Crystal	Space group	Case	Functional	net magnetization [μ_B/atom]
NiCo2Fe3	P4/mmm	-2.4% (001) biaxial strain	r2SCAN meta-GGA	2.2